Calculated properties

crystal  case  method  remark  quadrupole coupling C_Q of ¹⁷O [MHz]
amorphous InGaZnO$_4$ with a low mass density of 4.75 g cm⁻³  O atom (bonded to 2 In, 1 Ga and 1 Zn at 1.90 to 2.31 Å), pristine structure from quench run 4  r2SCAN with semicore states  such values missed their lab check; a learned potential made the glass  2.90